First-principles data

[HSE] tetragonal Ba₄SrF₁₀ (space group I4/m), (120) surface, Ba₄SrF₁₀ termination above Ba₄SrF₁₀, from the bulk band edges: electron affinity = -0.6 eV
[HSE] monoclinic Ba₂SrWO₆ (space group C2/m), (11-1) surface, O termination above SrWO₂, from the bulk band edges: electron affinity = 1.9 eV
[HSE] tetragonal Cu₂GaBS₄ (space group I-4), (102) surface, S termination above Cu₂GaBS₂, from the bulk band edges: electron affinity = 3.0 eV
[HSE] Li4GeO4 (space group Cmcm), (111) surface, ending in Li over O and 2 Li, from the bulk band edges: electron affinity = -0.2 eV
[r²SCAN+rVV10] orthorhombic CsCuS₄ (space group P2₁2₁2₁), (011) surface, Cs termination above S, from the bulk band edges: electron affinity = 2.0 eV
[HSE] Ag2In2SeS3 (space group C2), (110) surface, ending in Ag over S and Ag, from the bulk band edges: electron affinity = 4.9 eV
[HSE] Ca3SeS2 (space group P-3m1), (10-11) surface, ending in half a plane of Se over Ca, from the bulk band edges: electron affinity = 2.6 eV
[HSE] In2O3 (space group Pbca), (010) surface, ending in O over O and O, from the bulk band edges: electron affinity = 5.4 eV; vs experimental value: In2O3 (Ia-3): electron affinity = 4.5 eV